Computed values

crystal; case; functional; remark; result
a-HfO2 (6.7 OH/nm²); "reaction [C4H7O2]* + HfCl4 → Cl* + [C4H7O2]HfCl3* at a full inhibitor layer of butanoic acid (bound by nPrCOOH + OH* → C4H7O2* + H2O; 5.0 per nm²), 1.19 nm² periodic slab model"; optB88-vdW//r²SCAN+rVV10; "not checked against measurements; in the adsorbed product the ligand only bridges to the surface; one patch of a glass that a learned potential made"; ΔE_rxn (separated reactants → adsorbed products) -0.25 eV
W(110), with half a layer of O in threefold hollows (2×1); "reaction Ru(EtCp)2 → C14H17Ru* + H* (by C-H scission, on the surface's metal atoms; Ru(EtCp)2 = bis(ethylcyclopentadienyl)ruthenium), 1.13 nm² cell, gas at 10 Pa"; transition-state theory on r²SCAN+rVV10; "this method missed its lab check on sticking probabilities; assumes that the H is carried off"; "base-10 logarithm of the per-site net rate in s⁻¹ at 150 °C, assuming no competing reactions 4.2; base-10 logarithm of the per-site net rate in s⁻¹ at 250 °C, assuming no competing reactions 3.9; base-10 logarithm of the per-site net rate in s⁻¹ at 350 °C, assuming no competing reactions 3.4; base-10 logarithm of the per-site net rate in s⁻¹ at 450 °C, assuming no competing reactions 2.9"
TiN(111) with a full monolayer of O at the next-layer N lattice sites and 1/3 ML H bonded to O; "reaction Ru(C6H6)(chd) → C12H13Ru* + H* (by C-H scission; Ru(C6H6)(chd) = (benzene)(1,3-cyclohexadiene)ruthenium), A = 0.93 nm², P = 10 Pa"; transition-state theory on rev-vdW-DF2//r²SCAN+rVV10; "this method missed its lab check on sticking probabilities; a higher saddle may lie on the way; a structure isn't fully relaxed; other bonds change too; the product can fall back, so it assumes a further step that takes 1 s; with estimated vibrations"; "base-10 logarithm of the per-site net rate in s⁻¹ at 150 °C, assuming no competing reactions -28.6; base-10 logarithm of the per-site net rate in s⁻¹ at 250 °C, assuming no competing reactions -25.9; base-10 logarithm of the per-site net rate in s⁻¹ at 350 °C, assuming no competing reactions -24.1; base-10 logarithm of the per-site net rate in s⁻¹ at 450 °C, assuming no competing reactions -22.8"
bare Cu(111); "bis(cyclopentadienyl)dimethylhafnium adsorbed on a full inhibitor layer of 3-hexyne (bound by hexyne → C6H9* + ½ H2; 2.7 per nm²), 1.48 nm² cell"; transition-state theory on r²SCAN+rVV10; "not checked against measurements; with estimated vibrations"; log10(k_des/s⁻¹) for molecular desorption at 150 °C 12.2
amorphous SiO2 with 4.1 OH per nm²; "trihydrido(trimethylamine)aluminium adsorbed on a full inhibitor layer of (dimethylamino)trimethylsilane (bound by SiMe3(NMe2) + H* → SiC3H9* + C2H7N; 2.8 per nm²), less one molecule per cell,, 1.45 nm² cell"; HSE06-D3(BJ)//r²SCAN+rVV10; "not checked against measurements; one patch of a glass that a learned potential made; the slab has a lower form"; adsorption energy for molecular (undissociated) adsorption, negative if favorable -0.68 eV
bare Ru(0001); "reaction [C5H7O2]* + Ru(cymene)(chd) → [C5H7O2]Ru(cymene)* + chd (Ru(cymene)(chd) = (1,3-cyclohexadiene)(p-cymene)ruthenium) at a full inhibitor layer of acetylacetone (enol) (bound by Hacac → C5H7O2* + ½ H2; 2.5 per nm²), 1.57 nm² cell, gas at 10 Pa"; transition-state theory on r²SCAN+rVV10; "not checked against measurements; from a constrained structure, not a true saddle; other bonds change too; the products lie above the transition state; with estimated vibrations"; "base-10 logarithm of the per-site net rate in s⁻¹ at 150 °C, assuming no competing reactions -23.4; base-10 logarithm of the per-site net rate in s⁻¹ at 250 °C, assuming no competing reactions -18.6; base-10 logarithm of the per-site net rate in s⁻¹ at 350 °C, assuming no competing reactions -15.4"
bare Mo(110) surface; "reaction Ta(NtBu)(NMe2)3 → Ta(NtBu)(NMe2)2* + NMe2* (Ta(NtBu)(NMe2)3 = (tert-butylimido)tris(dimethylamido)tantalum) at a full inhibitor layer of aniline (bound by aniline → C6H6N* + ½ H2; 2.6 per nm²), less one molecule per cell,, A = 1.54 nm², P = 10 Pa"; transition-state theory on optB88-vdW//r²SCAN+rVV10; "not checked against measurements; from a constrained structure, not a true saddle; with estimated vibrations"; log10 of the backward rate constant (s⁻¹) at 250 °C 2.2